Task: estimate the DFT-PBEsol result for monoclinic NiCoRh<sub>8</sub> (No. 10).
Answer: mixing energy relative to Rh<sub>4</sub>Co and Rh<sub>4</sub>Ni in the R-3m structure -0.487 meV per atom, Poisson's ratio (Voigt–Reuss–Hill average) 0.258, longitudinal wave speed c<sub>L</sub> in a polycrystal 6.406 km s⁻¹, S-wave velocity of the polycrystalline material 3.661 km s⁻¹ and θ<sub>D</sub> from the mean sound velocity 515.0 K